tetragonal Pd6SnTe2 (space group I4mm) was studied in HSE, where its calculated electronic band gap Eg with SOC included equals 0.00 eV. Within r²SCAN, orthorhombic Ta2NbRh3 (space group Pmma) is found to have a calculated electronic band gap Eg with SOC included of 0.00 eV.